First-principles data

Crystal	Symmetry	Case	Method	Result
211 MAX phase vanadium aluminium carbide	-	uniaxial [1-100] strain of +4.5%, laterally clamped	PBEsol+DMFT	maximum dynamically screened moment of a d shell in the paramagnetic state 0.155 μB; largest equal-time local magnetic moment of any d shell 1.803 μB; quasiparticle mass renormalization 1.227
AlCoMn2	F-43m	+3% equibiaxial strain in (110)	PBEsol+DMFT	maximum dynamically screened moment of a d shell in the paramagnetic state 3.330 μB; largest equal-time local magnetic moment of any d shell 3.544 μB